First-principles data

We ran DFT (PBE) on Lu3MnFe2Sn6 (Cmmm, No. 65) and found that its lattice constant a is 5.844 Å, its lattice constant b is 19.46 Å and its lattice constant c is 8.924 Å.
We ran PET-OMAD-S (machine-learned potential) on SnGeSi (P3m1, No. 156) (uniaxially strained by -2% along [11-20]) and found that its volume is 25.2 Å³ per atom.